Computed values

- Cr3Ni2C in P4132: r²SCAN bulk modulus B_0 155 GPa